First-principles data

According to r²SCAN+SOC, AuK2Cs3As2(11-20) surface (R-3m, rhombohedral) (film thickness 8.9 Å) (remark: doubtful: it includes the strain energy of another functional's geometry) has a surface energy of 0.36 J/m^2.
At the PBEsol level, Ga3In2NiY3 (P-62m, hexagonal) shows a bulk elastic modulus of 77 GPa.
At the r2SCAN level, a neutral Hg antisite on the Si site in Hg2SiTe4 (I-42m, tetragonal) (supercell size: 35 atoms, reference: pure elements) shows a ΔE_f of 1.34 eV.
At the HSE06 level, Ga substituting for Al (5-fold site) in Ba2In5Al3 (C222) (1 in 9) shows a density of states within about 0.4 eV of the Fermi energy of 0.231 states/eV per atom.